DFT results

Formula	Space group	Case	Method	Result
Gd2Si2O7	C2/m	point defect Sb_Si, 1 in every 6 substituted	r²SCAN	net μ_spin per cell 43 μ_B; max. atomic spin moment ms 6.928 μ_B
Zr2Co2Al	P4/mbm	point defect Al_Zr[0], 30-site supercell	r²SCAN	electronic DOS in a window of about ±0.4 eV centered on the Fermi energy 0.921 states/eV per atom